First-principles data

r²SCAN+D3(BJ) run on C3H6N8O6 (P-1), at 2 GPa (remark: without LO-TO splitting) finished: top zone-centre optical mode = 3588 cm-1